{"formula": "(100) Cu2NiO3 surface", "sg": "Pmmn", "case": "film 5.9 angstroms in thickness", "xc": "r2SCAN", "remark": "not the ground state", "D(E) averaged from about 0.2 eV below to about 0.2 eV above E_F [states/eV per atom]": 0.415, "near-E_F spin polarization [%]": 51.55, "maximum atom-resolved spin moment [Bohr magnetons]": 1.614}
{"formula": "Sc4CS3", "sg": "Cmmm", "xc": "r2SCAN", "D(E) averaged from about 0.4 eV below to about 0.4 eV above E_F [states/eV per atom]": 0.315, "Hill-averaged shear modulus G_H [GPa]": 82.75, "E_VRH [GPa]": 200.2, "ν (Hill average)": 0.210, "polycrystalline longitudinal elastic wave velocity v_l [km/s]": 7.891, "transverse wave speed c_T in a polycrystalline solid [km/s]": 4.782}
{"formula": "Ni3Sn2Bi", "sg": "Cmcm", "xc": "SevenNet-l3i5 (machine-learned potential)", "formation energy per atom [eV atom⁻¹]": -0.2}
{"formula": "MAX-phase Ta2GaC", "case": "Zn_{Ta}, on 1 of 16 sublattice sites", "xc": "MACE-MPA-0 (machine-learned potential)", "substitutional energy [eV]": 2.5}
{"formula": "Cs2NaScH6", "sg": "Fm-3m", "xc": "WC", "compression modulus [GPa]": 20}
{"formula": "PtSSe", "sg": "R-3m", "case": "I_{Se}, on 1 of 8 sublattice sites", "xc": "r²SCAN+D3(BJ)", "lattice constant a [Å]": 3.636, "average bond length at the dopant site (3 nearest neighbors) [Å]": 2.737, "ΔV_atom/V_atom [%]": 0.830}
{"formula": "Ag4AlInGa2S8", "sg": "C2/m", "xc": "r2SCAN", "average distance between In and its 6 nearest neighbours [Å]": 2.576, "average distance between Al and its 6 nearest neighbours [Å]": 2.429}
{"formula": "Sn3Pt2S10", "sg": "C2/m", "case": "sheet, 1 layer", "xc": "r²SCAN+D3(BJ)", "EA [eV]": 4.7}
{"formula": "Mo3GeSi5", "sg": "Imm2", "xc": "PBEsol", "Debye temperature from elastic constants [K]": 710.9}
{"formula": "(101) Ca3Al2O6 surface", "sg": "I4/mmm", "case": "film 10.8 angstroms in thickness", "xc": "vdW-DF3-opt1", "remark": "doubtful: it includes the strain energy of another functional's geometry", "surface formation energy [J/m2]": 1.1}
{"formula": "Al2Se3", "sg": "I4_1md", "xc": "PBEsol", "formation energy per atom [eV atom⁻¹]": -0.8, "observed": "Al2Se3 (phase not stated): formation enthalpy -542.7 kJ/mol (298 K)"}
{"formula": "(10-10) SrNiCu2Ga4 surface", "sg": "R-3m", "case": "film 5.9 angstroms in thickness", "xc": "PBEsol", "surface formation energy [J/m2]": 1.2}
{"formula": "W2S2SeTe", "sg": "Cm", "xc": "PET-OMat-S+D3(BJ) (machine-learned potential)", "Hill-averaged shear modulus G_H [GPa]": 37.87, "E_VRH [GPa]": 93.43, "ν (Hill average)": 0.234}
{"formula": "(110) BaSrTe2 surface", "sg": "P4/mmm", "case": "film 13.6 angstroms in thickness", "xc": "PBEsol", "EA [eV]": 2.8}
{"formula": "Heusler UNi2In", "xc": "LDA+SOC", "D(E) averaged from about 0.2 eV below to about 0.2 eV above E_F [states/eV per atom]": 1.455}
{"formula": "Y2IrPt3Al4", "sg": "P-4m2", "case": "neutral V_{Al} (site 2 of 3), cell size N_atoms = 40", "xc": "HSE06", "D(E) averaged from about 0.4 eV below to about 0.4 eV above E_F [states/eV per atom]": 0.434}